Ga₂AsP(001) [zincblende (100)]/MgSe(100) junction / r²SCAN+rVV10 / interfacial work of separation 0.96 J m⁻² / shortest interatomic distance across the interface 2.68 Å / dipole potential step across the interface 0.89 eV
I-42m Cu2HgGeS4(110) on Pn-3m SiC2N4(110) / r²SCAN+rVV10 / interfacial work of separation 0.41 J m⁻² / shortest interatomic distance across the interface 1.88 Å / dipole potential step across the interface 1.03 eV
Im-3m Mo(100) on P21/c La2SiO5(010) / r²SCAN+rVV10 (remark: this method failed a lab check: work of separation) / interfacial work of separation 1.40 J m⁻²
CuAl(001)/InGaP₂(100) [zincblende (110)] junction / r²SCAN+rVV10 (remark: this method failed a lab check: work of separation) / interfacial work of separation 1.95 J m⁻²
Ag(001) on Pb-ended PbTiO3(100) (tetragonal perovskite structure) / r²SCAN+rVV10 (remark: this method failed a lab check: a work of adhesion's change between two substrates) / interfacial work of separation 0.70 J m⁻² / work of adhesion W_ad (at most 2γ_metal) 0.70 J m⁻² / contact angle (CA) 117 deg
Fm-3m Ar(100) on I4/mmm Sr3Ti2O7(001) / r²SCAN+rVV10 / interfacial work of separation 0.19 J m⁻² / shortest interatomic distance across the interface 3.36 Å / dipole potential step across the interface -0.19 eV
rhombohedral GeTe(11-20)/orthorhombic SrZrO₃(010) junction / r²SCAN+rVV10 / interfacial work of separation 0.70 J m⁻² / shortest interatomic distance across the interface 1.88 Å / dipole potential step across the interface 1.23 eV
P63/mmc Hf(10-10) on P42/mmc PtS(110) / r²SCAN+rVV10 (remark: this method failed a lab check: work of separation) / interfacial work of separation 4.30 J m⁻²
Al(111) on Ta3N5(110) (pseudobrookite structure) / r²SCAN+rVV10 (remark: this method failed its lab check) / interfacial work of separation 1.41 J m⁻² / work of adhesion W_ad (at most 2γ_metal) 1.41 J m⁻² / contact angle (CA) 68 deg
P63/mmc BN(0001) on I4/mcm BaTe2(100) / r²SCAN+rVV10 / interfacial work of separation 0.24 J m⁻² / shortest interatomic distance across the interface 3.58 Å / dipole potential step across the interface -0.28 eV
P63/mmc Cd(0001) on P6222 NbGe2(0001) / r²SCAN+rVV10 / interfacial work of separation 1.63 J m⁻² / shortest interatomic distance across the interface 2.95 Å / junction contact potential -0.37 eV
Pd₅B₂(100)/CuAlSe₂(103) junction / r²SCAN+rVV10 (remark: this method failed a lab check: work of separation) / interfacial work of separation 1.72 J m⁻²
YTaO₄(001)/ZnO(11-20) junction / r²SCAN+rVV10 / interfacial work of separation 2.05 J m⁻² / shortest interatomic distance across the interface 1.93 Å / dipole potential step across the interface 1.04 eV
KrF₂(101)/Ca₃Ti₂O₇(100) junction / r²SCAN+rVV10 / interfacial work of separation 0.88 J m⁻² / shortest interatomic distance across the interface 2.21 Å / dipole potential step across the interface 3.05 eV
InTe(111)/MgPSe₃(0001) junction / r²SCAN+rVV10 (remark: this method failed a lab check: work of separation) / interfacial work of separation 0.21 J m⁻²
CuTe(001)/AlInN₂(010) [wurtzite (10-10)] junction / r²SCAN+rVV10 (remark: this method failed a lab check: work of separation) / interfacial work of separation 0.52 J m⁻²
BaTe₂(112)/HgCdTe₂(001) [zincblende (100)] junction / r²SCAN+rVV10 / interfacial work of separation 0.45 J m⁻² / shortest interatomic distance across the interface 2.86 Å / dipole potential step across the interface -0.58 eV
CoAl(110)/zinc blende-structured SiC(110) stack / r²SCAN+rVV10 (remark: this method failed its lab check) / interfacial work of separation 3.32 J m⁻² / work of adhesion W_ad (at most 2γ_metal) 3.32 J m⁻² / contact angle (CA) 76 deg
Ba(110)/TaC(110) stack / r²SCAN+rVV10 / interfacial work of separation 2.63 J m⁻² / work of adhesion W_ad (at most 2γ_metal) 0.80 J m⁻² / contact angle (CA) 0 deg / separation between the metal and substrate slabs 2.26 Å
Ag₂BaS₂(0001)/As₂Te₃(001) junction / r²SCAN+rVV10 / interfacial work of separation 0.54 J m⁻² / shortest interatomic distance across the interface 2.67 Å / dipole potential step across the interface 0.26 eV
SrPd₂(100)/NaBr(100) junction / r²SCAN+rVV10 (remark: this method failed a lab check: work of separation) / interfacial work of separation 0.52 J m⁻²
Mo(110)/SrSn(010) junction / r²SCAN+rVV10 / interfacial work of separation 1.77 J m⁻² / shortest interatomic distance across the interface 2.88 Å / junction contact potential 2.62 eV
ZrSiS(001)/BaSrTi₂O₆(110) [perovskite (100)] junction / r²SCAN+rVV10 (remark: this method failed a lab check: work of separation) / interfacial work of separation 0.44 J m⁻²
AlP(100)/Bi₂Ti₄O₁₁(100) junction / r²SCAN+rVV10 / interfacial work of separation 1.44 J m⁻² / shortest interatomic distance across the interface 1.74 Å / dipole potential step across the interface 0.86 eV